First-principles data

With PET-OMat-S (machine-learned potential), we obtain for Rb2TlInTe2 (#6) a Debye temperature derived from elastic moduli of 82.89 K. Calculations on ZnInGaSe4 (I-4) with PBEsol yield a hole conductivity effective mass (directional harmonic mean) of 0.236 m_e, a Voigt–Reuss–Hill shear modulus of 22.52 GPa, an E_VRH of 56.76 GPa, a maximum zone-centre vibrational frequency of the computational cell of 257.1 cm⁻¹, a mixing energy relative to ZnIn2Se4 and ZnGa2Se4 in the I-42m structure of -1.589 meV per atom and a Hill-averaged Poisson ratio of 0.260. With PET-MAD-S 1.6 (machine-learned potential), we obtain for Ca3W2N6 (#139) (-1.2% isotropic strain within the (001) plane) a mean atomic volume of 13.2 A^3/atom. With MS-PBEl, we obtain for BaAu2Sn2 (#139) (+3% [110]/[001] shear strain) a density of states within about 0.2 eV of the Fermi energy of 0.445 states/eV per atom, a strain-induced change in total energy of 2.366 meV per atom and a shear stress σ_s of 0.977 GPa.